## V_O in amorphous Ga-Zn-O (Ga:Zn = 1:1 at. ratio), N = 162 atoms, sample 5, EF − E_CBM = 0, with respect to ½O2
r2SCAN results
remark: a learned potential made the glass; not checked against measurements; corrected for the glass's own relaxation
lowest defect formation energy over all sites, charge state +2: 2.96 eV
lowest defect formation energy over all sites, charge state 0: 3.16 eV